DFT results

When N in place of O at the 180° domain wall on (100) in polar orthorhombic (Pca21) HfO2 (with the tetragonal pattern kept and the polar layers in register, charge -1, defect at (0.25, 0.75, 0.25) of the non-polar parent's cell, 3-fold O site, one defect per 51 Å² of wall, wall moving with oxygen staying in its cation tetrahedron) is calculated with PBEsol on r2SCAN+rVV10 geometries (remark: not checked against measurements; the fixed cell favours places midway through a step; depends on the cell's width; uncorrected for its images' field, which can attract the wall), the energy barrier for the domain wall to step through the defect in the easier direction is 0.237 eV, the energy barrier for the DW to step through the point defect, hard direction of motion is 0.368 eV, the overall migration barrier of the domain wall past the defect in the easier direction is 0.386 eV and the overall barrier to wall passage through the defect, higher-barrier direction is 0.396 eV.
We ran LDA on r2SCAN+rVV10 geometries on silicon substituted on the hafnium site at the 180° domain wall on (010) in ferroelectric Pca2_1 HfO₂ (Pbca-type wall (tetragonal X_2⁻ mode changes sign, polar layers in register), net charge 0, defect at fractional position (0, 0, 0) of the nonpolar parent, wall area 106 Å² per defect, wall migration by the shift-across path (O crosses the cation plane)) (remark: not checked against measurements) and found that its energy barrier for the domain wall to step through the defect in the easier direction is 0.987 eV, its energy barrier for the DW to step through the point defect, hard direction of motion is 1.334 eV, its overall migration barrier of the domain wall past the defect in the easier direction is 1.757 eV, its overall barrier to wall passage through the defect, higher-barrier direction is 1.766 eV and its domain-wall propagation barrier in the absence of the defect, at equal wall area is 1.542 eV.
When Y substituting for Hf paired with an O vacancy at the 180° domain wall on (010) in polar orthorhombic (Pca2₁) HfO₂ (tetragonal distortion in antiphase across a Pbca-like boundary, polar layers not offset, net charge +1, pair at nonpolar parent coordinates (0, 0, 0) and (0.25, -0.25, 0.25), O site of coordination number 3, 53 Å² of boundary per pair, boundary motion with O traversing the cation plane) is calculated with HSE06 on r2SCAN+rVV10 geometries (remark: not checked against measurements; uncorrected for its images' field, which can attract the wall), the energy barrier for the domain wall to step through the defect in the easier direction is 1.071 eV, the energy barrier for the DW to step through the point defect, hard direction of motion is 1.149 eV, the overall migration barrier of the domain wall past the defect in the easier direction is 1.126 eV and the overall barrier to wall passage through the defect, higher-barrier direction is 1.149 eV.
When the N_O defect at the (112̄0) 180° domain wall in R3c LiNbO₃ (wall of Y type, charge -1, defect at (0.25, 0.625, 0.875) in the non-polar parent phase's rhombohedral cell, coverage of one defect per 82 Å² of wall) is calculated with r2SCAN on r2SCAN+rVV10 geometries (remark: not checked against measurements; uncorrected for its images' field, which can attract the wall), the energy barrier for the domain wall to step through the defect in the easier direction is 0.085 eV, the energy barrier for the DW to step through the point defect, hard direction of motion is 0.204 eV, the overall migration barrier of the domain wall past the defect in the easier direction is 0.398 eV and the overall barrier to wall passage through the defect, higher-barrier direction is 0.434 eV.
When Al in place of Zn at the 180° domain wall on (10-10) in wurtzite ZnO (the zigzag inversion boundary IDB*, charge +1, one defect per 201 Å² of wall, wall moving held flat) is calculated with PBEsol on r2SCAN+rVV10 geometries (remark: not checked against measurements; uncorrected for its images' field, which can attract the wall), the energy barrier for the domain wall to step through the defect in the easier direction is 2.568 eV, the energy barrier for the DW to step through the point defect, hard direction of motion is 2.712 eV, the overall migration barrier of the domain wall past the defect in the easier direction is 2.958 eV and the overall barrier to wall passage through the defect, higher-barrier direction is 2.961 eV.
When a nitrogen vacancy located in the (101̄0) 180° domain wall of wurtzite-structure AlN (inversion domain boundary of zigzag IDB* type, charge state +1, wall area per defect 93 Å², wall advancing as a flat plane) is calculated with r2SCAN+rVV10 (remark: not checked against measurements; uncorrected for its images' field, which can attract the wall), the energy barrier for the domain wall to step through the defect in the easier direction is 2.672 eV, the energy barrier for the DW to step through the point defect, hard direction of motion is 2.928 eV, the overall migration barrier of the domain wall past the defect in the easier direction is 3.345 eV and the overall barrier to wall passage through the defect, higher-barrier direction is 3.359 eV.
We ran LDA on r2SCAN+rVV10 geometries on zirconium substituted on the hafnium site at the 180° domain wall on (100) in ferroelectric Pca2_1 Hf₀.₅Zr₀.₅O₂ (with the tetragonal pattern reversed and the polar layers in register, cations ordered in planes that alternate along c, charge 0, defect at (0, 0, 0) of the non-polar parent's cell, one defect per 51 Å² of wall, wall moving with oxygen crossing the cation plane) (remark: not checked against measurements) and found that its energy barrier for the domain wall to step through the defect in the easier direction is 0.089 eV, its energy barrier for the DW to step through the point defect, hard direction of motion is 0.104 eV, its overall migration barrier of the domain wall past the defect in the easier direction is 0.165 eV, its overall barrier to wall passage through the defect, higher-barrier direction is 0.171 eV and its domain-wall propagation barrier in the absence of the defect, at equal wall area is 0.138 eV.
We ran HSE06 on r2SCAN+rVV10 geometries on a vacancy of O at the 180° domain wall on (100) in tetragonal BaTiO3 (with a and b clamped to SrTiO3, charge +2, defect at (0.5, 0, 0.5) of the non-polar parent's cell, one defect per 65 Å² of wall, wall moving held flat) (remark: not checked against measurements; uncorrected for its images' field, which can attract the wall; may not be converged with the cell's length) and found that its energy barrier for the domain wall to step through the defect in the easier direction is 0.398 eV, its energy barrier for the DW to step through the point defect, hard direction of motion is 0.398 eV, its overall migration barrier of the domain wall past the defect in the easier direction is 0.416 eV and its overall barrier to wall passage through the defect, higher-barrier direction is 0.416 eV.